| Compound | System | Method | Remark | Calculated E_LUMO − E_HOMO at Γ for the starting cell without the molecule [eV] | Calculated supercell band gap at Γ with the unreacted molecule nearby [eV] | Calculated Γ-point band gap of the cell at the transition state [eV] | Calculated cell bandgap at the Γ point after the reaction [eV] |
|---|---|---|---|---|---|---|---|
| amorphous silicon oxycarbide with 9% C and no H (modelled as Si42C10O64) | reaction Si-C + HBr → Si-Br + H-C of one molecule with one Si-C bond, at one 1.97 Å bond picked for a low transition state, with the attacked Si bonded to 2 O and 2 C, and the leaving C to 4 Si at angles of 84°, 104° and 129° to the bond | r²SCAN+rVV10 | the glass is a bond-switching model | 5.29 | 5.25 | 3.66 | 4.42 |
| non-crystalline SiOₓ of composition x = 1.75 (Si40O70 cell) | reaction Si-Si + HCl → Si-Cl + H-Si of one molecule with one Si-Si bond, representative site, bond length 2.29 Å, first shell of attacked Si: 3 O + 1 Si, first shell of leaving Si: 3 O + 1 Si at 108°, 109°, 111° to the bond | PBE0-D3(BJ) on r²SCAN+rVV10 geometries | the glass is a bond-switching model | 6.37 | 6.39 | 5.52 | 6.49 |